DFT results

SevenNet-l3i5 (machine-learned potential) gives In₄PAsSb₂ (P4̄m2, #115) a bulk modulus B0 of 43 GPa.

DFT (LDA) predicts that SnZr3STe7 (P3m1) has a volume of 28 Å³ per atom.

DFT-PBEsol gives Ti2Au2InGa3 (Fmmm) a bulk modulus B0 of 127 GPa.

DFT-PBEsol predicts that ZnMg₂O₃ (P6̄m2, #187) (biaxially strained by -1% in the (0001) plane) (remark: without LO-TO splitting) has a top zone-centre optical mode of 572 cm⁻¹.

PET-MAD-S 1.6 (machine-learned potential) gives AlW₂C (P6₃/mmc, #194) (-2.25% biaxial (101̄0) strain at constant perpendicular cell length) (remark: without LO-TO splitting) a top zone-centre optical mode of 661 cm⁻¹.

BLYP gives Si₄CGe₃ (Amm2, #38) (remark: doubtful: it includes the strain energy of another functional's geometry) a heat of formation of 0.3 eV atom⁻¹.

DFT-PBEsol gives W2RhC (P63/mmc) a volume of 13 Å³ per atom.

vdW-DF3-opt1 predicts that Ga₂Au₂ScCa (P3̄m1, #164) has a computed Eg of 0.0 eV.